Simulation summary

the study of a defect (r2SCAN, against HSE06's band edges) run on Mg2SnGeP4 (I-4), Bi on the Ge site (Bi(Ge)) finished: energy of formation of the defect with the Fermi energy at the gap centre, in the growth limit that favours it = 1.72 eV, defect formation energy at mid-gap on the lowest-energy site under the most favorable growth conditions = 1.72 eV
the study of a defect (r2SCAN, against HSE06's band edges) run on NaB3 (P4/mbm), Rh on the Na site (Rh(Na)) finished: energy of formation of the defect with the Fermi energy at the gap centre, in the growth limit that favours it = 2.24 eV, defect formation energy at mid-gap on the lowest-energy site under the most favorable growth conditions = 2.24 eV
the study of a defect (r2SCAN+rVV10, against HSE06's band edges) run on In7AlSb8 (F-43m), interstitial Li finished: energy of formation of the defect with the Fermi energy at the gap centre, in the growth limit that favours it = 0.07 eV, interstitial formation energy at mid-gap (elemental reference) = -0.80 eV
the study of a defect (r2SCAN+rVV10, against HSE06's band edges) run on CdSnSbP (Cc), Ag on the Cd site (Ag(Cd)) finished: energy of formation of the defect with the Fermi energy at the gap centre, in the growth limit that favours it = 0.67 eV
the study of a defect (r2SCAN+rVV10, against HSE06's band edges) run on h-BN (P63/mmc), C on N's site finished: energy of formation of the defect with the Fermi energy at the gap centre, in the growth limit that favours it = 1.56 eV
the study of a defect (r2SCAN, against HSE06's band edges) run on Cu2HgSnTe4 (I-42m), interstitial H finished: energy of formation of the defect with the Fermi energy at the gap centre, in the growth limit that favours it = 1.50 eV
the study of a defect (r2SCAN, against HSE06's band edges) run on Cu2CdSnSe2S2 (C2), interstitial Ge (Ge(i)) finished: energy of formation of the defect with the Fermi energy at the gap centre, in the growth limit that favours it = 2.50 eV, interstitial formation energy at mid-gap (elemental reference) = 2.26 eV
the study of a defect (r2SCAN, against HSE06's band edges) run on Cu2GaAlS4 (I-4), interstitial N (N(i)) finished: energy of formation of the defect with the Fermi energy at the gap centre, in the growth limit that favours it = 3.34 eV, interstitial formation energy at mid-gap (elemental reference) = 2.31 eV
the study of a defect (r2SCAN, against HSE06's band edges) run on BaV8O21 (P-1), Ru on the vanadium site (Ru(V)) finished: energy of formation of the defect with the Fermi energy at the gap centre, in the growth limit that favours it = 0.94 eV
the study of a defect (r2SCAN, against HSE06's band edges, with one trapped carrier's self-interaction removed) run on Ca2BiVO6 (Cmc2_1), N on the O site (N(O)) finished: energy of formation of the defect with the Fermi energy at the gap centre, in the growth limit that favours it = 2.70 eV
the study of a defect (r2SCAN+rVV10, against HSE06's band edges) run on Ag3InGa2Se6 (I-4), Br on Se's site finished: energy of formation of the defect with the Fermi energy at the gap centre, in the growth limit that favours it = 0.67 eV
the study of a defect (r2SCAN+rVV10, against HSE06's band edges) run on ordered In0.75Ga0.25Sb (I-42m), interstitial N (N(i)) finished: energy of formation of the defect with the Fermi energy at the gap centre, in the growth limit that favours it = 3.46 eV, interstitial formation energy at mid-gap (elemental reference) = 2.43 eV
the study of a defect (r2SCAN+rVV10, against HSE06's band edges) run on HgZn3Se4 (Pmn21), Ge on Se's site finished: energy of formation of the defect with the Fermi energy at the gap centre, in the growth limit that favours it = 2.06 eV, defect formation energy at mid-gap on the lowest-energy site under the most favorable growth conditions = 2.06 eV
the study of a defect (r2SCAN, against HSE06's band edges) run on K2Te (Fm-3m), interstitial H (H(i)) finished: energy of formation of the defect with the Fermi energy at the gap centre, in the growth limit that favours it = 1.86 eV
the study of a defect (r2SCAN, against HSE06's band edges) run on Ca2Hf3O8 (C2/m), interstitial H (H(i)) finished: energy of formation of the defect with the Fermi energy at the gap centre, in the growth limit that favours it = 0.43 eV
the study of a defect (r2SCAN+rVV10, against HSE06's band edges) run on Cu2SiTe3 (Cc), interstitial N finished: energy of formation of the defect with the Fermi energy at the gap centre, in the growth limit that favours it = 3.51 eV, interstitial formation energy at mid-gap (elemental reference) = 1.17 eV